Computed values

Task: estimate the DFT (r2SCAN) result for an H atom (neighbours In at 1.88 Å (which has 4 O), In at 2.07 Å (3 O); nearest O at 2.62 and 2.68 Å) at an O vacancy holding one H (charge -1; as H on metal; the missing O was bonded to 2 In and 1 Zn; nearest metals In at 1.9 Å, In at 2.0 Å, In at 2.6 Å, Ga at 3.2 Å and Ga at 3.3 Å) in a-InGaZnO4 (cooling rate 270 K/ps) (remark: such values missed their lab check, which had only other elements; a learned potential made the glass; metals trap two of the electrons, and in HSE06 such forms are almost never as stable as charge +1; includes a lasting rearrangement of the glass).
Answer: nuclear quadrupole coupling constant C_Q of ²H 0.052 MHz and EFG tensor asymmetry 0.22